First-principles data

aluminum nitride AlN, Ti-on-Al substitution, neutral defect, S = 1/2, directionally averaged | HSE06 (partly with r2SCAN force constants) + T-matrix and Boltzmann transport (remark: the same calculation in r2SCAN missed its lab check; leaves out scattering by the defect's spin or reorientation) | lattice thermal conductivity at 300 K (1e17 defects/cm³) 339 W/(m K) | lattice thermal conductivity at 300 K (1e18 defects/cm³) 334 W/(m K) | lattice thermal conductivity at 300 K (1e19 defects/cm³) 293 W/(m K) | lattice thermal conductivity at 300 K (1e20 defects/cm³) 180 W/(m K) | lattice thermal conductivity at 300 K (1e21 defects/cm³) 70.7 W/(m K)
B3 AlP, Si-on-P substitution, q = -1, defect density 1×10²⁰ cm⁻³, without phonon-carrier scattering | HSE06 (partly with r2SCAN force constants) + T-matrix and Boltzmann transport (remark: the same calculation in r2SCAN missed its lab check on dopants that give free carriers; the defect's scattering is probably a little low; the change in the bonds probably reaches beyond the atoms calculated) | lattice thermal conductivity at 300 K (with only the defect's force-constant change) 88.8 W/(m K)
β-Ga₂O₃ (space group C2/m, No. 12), Sc-on-Ga substitution, octahedral Ga position, charge q = 0, defect density 1e20 cm⁻³, isotropic average | r2SCAN + T-matrix and Boltzmann transport (remark: this method missed its lab check) | lattice thermal conductivity at 300 K (with only the defect's mass change) 18.5 W/(m K) | lattice thermal conductivity at 300 K (with only the defect's force-constant change) 18.1 W/(m K)
gallium nitride GaN | HSE06 (partly with r2SCAN force constants) + Boltzmann transport (3- and 4-phonon and isotope scattering) (remark: only informally compared with measurements) | lattice thermal conductivity at 300 K (perpendicular to c) 241 W/(m K) | lattice thermal conductivity at 300 K (along c) 233 W/(m K); vs experimental value: thermal conductivity 200 W/(m K) (along c)